Computed values

crystal	symmetry	case	method	result	experimental value
rock-salt titanium carbide(110) slab	Fm3̄m, cubic	slab thickness = 9.2 Å	DFT-PBE	mean distance to the nearest neighbour 2.084 Å; distance between the film's outermost nuclei 7.597 Å; shortest distance between two atoms 2.025 Å	-
wurtzite indium nitride(101̄0) slab	P6₃mc, hexagonal	slab thickness = 6.1 Å	hybrid DFT (HSE06)	electron affinity 4.38 eV	InN (P63mc): electron affinity = 5.8 eV (approximate)
PtSeTe	P3m1, trigonal	neutral Pt antisite on the Se site, relative to the pure elements, supercell of 27 atoms	DFT-PBEsol	formation energy 0.81 eV	-
CaCo₂P₂(100) slab	I4/mmm, tetragonal	slab thickness = 5.7 Å	DFT-PBEsol	mean distance to the nearest neighbour 2.280 Å; distance between the film's outermost nuclei 4.407 Å; shortest distance between two atoms 2.076 Å	-